{"compound": "ScPt2Ga", "space_group": "P6_3/mmc", "method": "HSE06", "B0 [GPa]": 162}
{"compound": "InAsO4", "space_group": "I4_1/a", "method": "LDA", "softest optical mode frequency at q = 0 (negative if unstable) [cm^-1]": 126.5, "⟨ε∞⟩": 4.632, "direction-averaged n(0)": 2.152}